Simulation summary

According to r²SCAN, hexagonal ordered Pd2Ge0.5Si0.5 (P-6m2) has a DOS near EF (about ±0.2 eV) of 0.430 states/eV per atom.

At the GGA-PBE level, orthorhombic Ba3O9Sn2Zr (Cmmm) (-0.75% (001) biaxial strain) shows an a-axis lattice constant of 5.889 Å, a length of lattice vector b of 17.67 Å, a cell length c of 4.238 Å, a calculated density of 6.662 g/cm³, a mean nearest-neighbour (NN) spacing of 2.254 Å and a minimum distance from Ba to its nearest neighbors of 2.916 Å.

At the rev-vdW-DF2 level, rhombohedral GeSc2Te4 (R3m) shows a calculated density of 5.529 g/cm³, a mean nearest-neighbour (NN) spacing of 2.852 Å, an a-axis lattice constant of 4.076 Å, a cell length c of 42.14 Å and a ⟨dNN⟩ (Sc site, 6-fold coordination) of 2.926 Å.

At the PET-OMat-S (machine-learned potential) level, SnSi7 (Pm) (+0.75% biaxial strain in the (100) plane) shows a ΔE vs. the undeformed cell of 1.407 meV per atom and a mean biaxial stress (tension positive) of 1.353 GPa.